DFT results

crystal	space group	functional	remark	ΔE relative to the I-42m configuration [meV atom⁻¹]
orthorhombic zinc indium tin phosphide (ZnIn2SnP4)	Pmm2	GGA-PBEsol	-	25.44
Cu3AsSe4	Pc	HSE	doubtful: it includes the strain energy of another functional's geometry	109.4
monoclinic Cu2HgGeS4	C2	MACE-MPA-0 (machine-learned potential)	-	16.77
orthorhombic ordered CuIn0.5Al0.5Se2	Ama2	DFT-LDA	doubtful: it includes the strain energy of another functional's geometry	32.73